DFT results

## HfTiS2Se2 [Pm], sheet, 2 layers
PBE+D3(BJ) results
average nearest-neighbour interatomic distance: 2.497 Å
vertical distance between the top and bottom atoms: 8.924 Å
average interlayer distance d: 5.858 Å

## SSeV [P63mc, #186], two-dimensional structure, 3-layer
PBE+D3(BJ) results
average nearest-neighbour interatomic distance: 2.379 Å
vertical distance between the top and bottom atoms: 14.92 Å
average interlayer distance d: 5.928 Å

## IrRu [P-6m2, #187], (11-20) surface, t_film = 6.8 Å
DFT-PBEsol results
average nearest-neighbour interatomic distance: 2.576 Å
slab thickness between the outermost nuclei: 5.149 Å
minimum interatomic distance: 2.572 Å

## VPtSi [F-43m], (110) surface, 8.1 Å film
DFT-PBEsol results
average nearest-neighbour interatomic distance: 2.440 Å
slab thickness between the outermost nuclei: 6.201 Å
minimum interatomic distance: 2.363 Å

## CIn2S [P3m1, #156], (11-20) surface, t_film = 3.8 Å
DFT-PBEsol results
average nearest-neighbour interatomic distance: 2.195 Å
slab thickness between the outermost nuclei: 2.170 Å
minimum interatomic distance: 2.102 Å

## CoNiSi2 [Pmn21], (010) surface, 15.6 Å film
DFT-PBE results
average nearest-neighbour interatomic distance: 2.275 Å
slab thickness between the outermost nuclei: 14.71 Å
minimum interatomic distance: 2.265 Å

## LiMnO4P [I-4, #82], (100) surface, t_film = 9.7 Å
DFT-PBEsol results
average nearest-neighbour interatomic distance: 1.658 Å
slab thickness between the outermost nuclei: 9.053 Å
minimum interatomic distance: 1.517 Å

## CMoTi [P3m1, #156], (11-20) surface, t_film = 4.5 Å
DFT-PBEsol results
average nearest-neighbour interatomic distance: 2.026 Å
slab thickness between the outermost nuclei: 2.959 Å
minimum interatomic distance: 1.997 Å

## P2W [C2/m, #12], (100) surface, t_film = 7.4 Å
DFT-PBEsol results
average nearest-neighbour interatomic distance: 2.413 Å
slab thickness between the outermost nuclei: 5.711 Å
minimum interatomic distance: 2.266 Å

## C3GePb4 [P3m1, #156], (11-20) surface, t_film = 7.9 Å
DFT-PBE results
average nearest-neighbour interatomic distance: 2.327 Å
slab thickness between the outermost nuclei: 7.344 Å
minimum interatomic distance: 2.177 Å

## β-SbO2 [C2/c], (001) surface, 9.1 Å film
DFT-PBEsol results
average nearest-neighbour interatomic distance: 1.973 Å
slab thickness between the outermost nuclei: 8.647 Å
minimum interatomic distance: 1.926 Å

## Al2P3Sc [P-6m2, #187], (11-20) surface, t_film = 3.6 Å
DFT-PBE results
average nearest-neighbour interatomic distance: 2.416 Å
slab thickness between the outermost nuclei: 2.657 Å
minimum interatomic distance: 2.375 Å

## rock-salt PbTe [Fm-3m], (001) surface, 12.9 Å film
DFT-PBEsol results
average nearest-neighbour interatomic distance: 3.053 Å
slab thickness between the outermost nuclei: 9.735 Å
minimum interatomic distance: 3.034 Å

## CoOPtSe [R3m, #160], (11-20) surface, t_film = 7.7 Å
DFT-PBEsol results
average nearest-neighbour interatomic distance: 2.008 Å
slab thickness between the outermost nuclei: 6.724 Å
minimum interatomic distance: 1.823 Å

## Br6NiSn [R3, #146], two-dimensional structure, 1 monolayer
rev-vdW-DF2 results
average nearest-neighbour interatomic distance: 2.554 Å
vertical distance between the top and bottom atoms: 2.990 Å
unit-cell edge length a: 6.519 Å

## L12 Fe3Pd [Pm-3m, #221], (111) surface, t_film = 4.3 Å
DFT-PBE results
remark: doubtful
average nearest-neighbour interatomic distance: 2.567 Å
slab thickness between the outermost nuclei: 2.228 Å
minimum interatomic distance: 2.542 Å

## Ta3Ge2Si4 [C2], (001) surface, 6.7 Å film
DFT-PBE results
average nearest-neighbour interatomic distance: 2.607 Å
slab thickness between the outermost nuclei: 4.855 Å
minimum interatomic distance: 2.539 Å

## CeGa2Pd2 [P4/nmm, #129], (100) surface, t_film = 4.2 Å
DFT-PBEsol results
average nearest-neighbour interatomic distance: 2.602 Å
slab thickness between the outermost nuclei: 2.983 Å
minimum interatomic distance: 2.508 Å

## rock salt CrN [Fm-3m, #225], (110) surface, t_film = 7.2 Å
DFT-PBEsol results
remark: not the ground state; doubtful
average nearest-neighbour interatomic distance: 1.920 Å
slab thickness between the outermost nuclei: 5.842 Å
minimum interatomic distance: 1.868 Å

## wurtzite CdS [P63mc], (11-20) surface, 12.6 Å film
DFT-PBE results
average nearest-neighbour interatomic distance: 2.518 Å
slab thickness between the outermost nuclei: 10.77 Å
minimum interatomic distance: 2.468 Å

## argutite (GeO2), (001) surface, t_film = 4.3 Å
DFT-PBEsol results
remark: doubtful
average nearest-neighbour interatomic distance: 1.800 Å
minimum interatomic distance: 1.784 Å

## MoSe2 [P21/m, #11], two-dimensional structure, 1 monolayer
rev-vdW-DF2 results
average nearest-neighbour interatomic distance: 2.545 Å
vertical distance between the top and bottom atoms: 3.756 Å
unit-cell edge length a: 3.268 Å
cell length b: 5.926 Å

## L11 CuNi, (10-10) surface, t_film = 5.0 Å
DFT-PBEsol results
average nearest-neighbour interatomic distance: 2.406 Å
slab thickness between the outermost nuclei: 4.203 Å
minimum interatomic distance: 2.357 Å

## ordered Ge0.5Si0.5O2 [C2221, #20], (110) surface, t_film = 15.0 Å
DFT-PBEsol results
average nearest-neighbour interatomic distance: 1.646 Å
slab thickness between the outermost nuclei: 13.83 Å
minimum interatomic distance: 1.603 Å